a-InGaZnO4 (low density, 5.53 g/cc), Zn atom (neighbours O at 1.82, 1.84 and 2.01 Å; nearest metal Zn at 2.90 Å; 2.44 Å from the defect) at an O vacancy (charge +2; the missing O was bonded to 2 Ga and 2 Zn; nearest metals Zn at 2.1 Å, Ga at 2.3 Å, Ga at 2.4 Å, Zn at 2.4 Å and Ga at 2.9 Å) by LAK ΔSCF on r²SCAN geometries (remark: not checked against measurements; a learned potential made the glass; without the cell's charged background, about 0.2 eV higher per unit of positive charge) → Zn 2p XPS binding energy shift vs. the mean over Zn atoms in the defect-free film 0.65 eV